Simulation summary

SrHfO3 (strontium hafnate) (Cmcm, orthorhombic) was studied in r²SCAN, where its lowest optical phonon at the zone centre (negative if imaginary) equals -76.67 cm⁻¹, its mean electronic relative permittivity equals 4.081 and its long-wavelength refractive index (mean over directions) equals 2.020.